Within HSE06, skutterudite iridium triantimonide is found to have a calculated minimum direct band gap of 0.68 eV.
RbSbB6O12 (space group R-3, no. 148) was studied in HSE06, where its calculated minimum direct band gap equals 6.77 eV.